| Formula | System | Method | Remark | Result |
|---|---|---|---|---|
| polycrystalline C11b WSi2 interconnect line with a 1 nm nonconducting liner | trench twice as deep as wide, 295 K, diffuse walls, grains as long as the conductor is wide | PBEsol + a Boltzmann-Landauer line model | not checked against measurements; some of the line model's inputs missed their lab checks; the grain boundaries' resistance may depend on the cell; the grain boundaries' resistance may not be converged; another form of a grain boundary would change it | resistance per unit length for a 8 nm wide trench 38800 Ω/μm; resistance per unit length for a 10 nm wide trench 17500 Ω/μm; resistance per unit length for a 15 nm wide trench 4470 Ω/μm; resistance per unit length for a 20 nm wide trench 1780 Ω/μm; resistance per unit length for a 50 nm wide trench 113 Ω/μm; resistance per unit length for a 12 nm wide trench 9360 Ω/μm |
| polycrystalline CsCl-prototype RuAl wire with a 1-nm nonconductive liner | trench twice as deep as wide, 295 K, diffuse walls, grain length a third of the conductor's width | r2SCAN + a Boltzmann-Landauer line model | not checked against measurements; some of the line model's inputs missed their lab checks; the grain boundaries' resistance may not be converged; a grain boundary is taken without spin, though a magnetic state lies lower; another form of a grain boundary would change it | resistance per unit length for a 12 nm wide trench 2410 Ω/μm |